4H-SiC (P63mc), F on C's site next to a vacancy of Si, on the hexagonal site of C and the quasi-cubic site of Si, net spin 1 μB at charge 0 and 0 μB at charge -1; DD-r²SCAN (remark: such values missed their lab check); emission width at 0 K (electron capture at charge 0) 0.43 eV; emission width at 0 K (hole capture at charge -1) 0.39 eV